Simulation summary

Task: estimate the DFT-r2SCAN result for a Pt5B2(20-1) slab in C2/c.
Answer: work function φ 5.6 eV

Q: What does DFT-r2SCAN give for an Y3Rh4Hg(10-10) slab in R-3m?
A: The work function φ is 3.4 eV.

Q: What does DFT-r2SCAN give for a TbMn6Ge6(10-11) slab in P6/mmm?
A: The work function φ is 4.5 eV.

Q: What does DFT-r2SCAN give for the (101) surface of Zr8O3N2 in C2/m?
A: The work function φ is 3.4 eV.

Task: estimate the DFT-r2SCAN result for an Y2SnTe(10-14) slab in R-3m.
Answer: work function φ 3.9 eV

Task: estimate the DFT-r2SCAN result for a Tc5Si3(111) slab in I4/mcm.
Answer: work function φ 4.6 eV

Task: estimate the DFT-r2SCAN result for a Sc5SiSe4(110) slab in I4/m.
Answer: work function φ 2.9 eV

Q: What does DFT-r2SCAN give for a Nb3Mo(111) slab in Fm-3m?
A: The work function φ is 3.8 eV.